Calculated properties

harmonic transition-state theory on RPBE//rev-vdW-DF2 run on dissociation of adsorbed SiH2 into adsorbed SiH and H on Ru(10-15) finished: log10 of the rate constant of the forward reaction in s⁻¹ at 200 °C = 13.0, log10 of the rate constant of the forward reaction in s⁻¹ at 300 °C = 13.1, log10 of the rate constant of the forward reaction in s⁻¹ at 400 °C = 13.1, lg(k_rev/s⁻¹) at 300 °C, site-normalised, unit coverages = 4.6